Calculated properties

When triclinic CuWO4 [P-1] is calculated with r2SCAN, the average electron effective mass is 6.90 m₀.
When Ni₂AgKF₆ [P4/mmm, tetragonal] is calculated with r2SCAN+U, the average electron effective mass is 0.65 m₀.
When Sr₃B₂N₄ [Immm, orthorhombic] is calculated with r2SCAN, the average electron effective mass is 0.51 m₀.
When BiTeO4 [Cc] is calculated with r2SCAN, the average electron effective mass is 0.94 m₀.
When RbAsSe3 [P21] is calculated with r2SCAN+rVV10, the average electron effective mass is 0.51 m₀.
When AgTiF5 [Immm] is calculated with r2SCAN, the average electron effective mass is 3.10 m₀.
When CaN [C2/m, monoclinic] is calculated with r2SCAN, the average electron effective mass is 1.40 m₀.
We ran r2SCAN+rVV10 on Ce2SeS2 [Immm] and found that its average electron effective mass is 1.30 m₀.
We ran r2SCAN+U on CrAl₃O₆ [R3, rhombohedral] and found that its average electron effective mass is 26.00 m₀.
When K₂NiN₄O₁₂ [Cc, monoclinic] is calculated with r2SCAN+U, the average electron effective mass is 11.00 m₀.
When C16H19OP [Pc] is calculated with r2SCAN+rVV10, the average electron effective mass is 2.40 m₀.
We ran r2SCAN on LaAsO₃ [P2₁/m, monoclinic] and found that its average electron effective mass is 1.30 m₀.
When Ca2SnSe3 [Immm] is calculated with r2SCAN+rVV10, the average electron effective mass is 0.17 m₀.
We ran r2SCAN on CsH3F4 [R-3c] and found that its average electron effective mass is 0.55 m₀.
We ran r2SCAN on Ru₂ZnBa₆O₁₂ [C2/m, monoclinic] and found that its average electron effective mass is 13.00 m₀.
We ran r2SCAN+rVV10 on BiAcRb₂Se₄ [P2/m, monoclinic] and found that its average electron effective mass is 0.37 m₀.